Ni2Sb2Se5 [P63/mmc]
functional: r2SCAN+rVV10
density: 6.33 g/cm³
energy above competing phases: 57 meV/atom
cohesive energy: 3.49 eV/atom

orthorhombic Ru$_{2}$VO$_{4}$F$_{2}$ [#58]
functional: r2SCAN+U
density: 5.98 g/cm³
states at Fermi level: 0.186 per eV per atom